Formula; Space group; Case; Method; Remark; Result
Zr2WTiSe8; C2/m, No. 12; 2D slab, number of layers: 1; rev-vdW-DF2; doubtful; density of states N(E) averaged over approximately EF ± 0.2 eV 0.506 states/eV per atom
HfZrO4; Cmmm, No. 65; neutral vacant Zr site (Va_{Zr}), 24-atom supercell, elemental reference states; GGA-PBE; -; defect formation enthalpy ΔHf 16.56 eV
SrPbCl4(11-20) slab; R-3m, No. 166; 5.0 Å thick layer; PET-OMAD-S (machine-learned potential); -; specific surface energy 0.17 J/m²
In3PAs2; C2221; (110) surface, 5.7 Å film; GGA-PBEsol; -; "avg. NN distance rNN 2.557 angstrom; film thickness measured between the outermost atomic centers 5.017 angstrom; minimum nearest-neighbour distance 2.462 angstrom"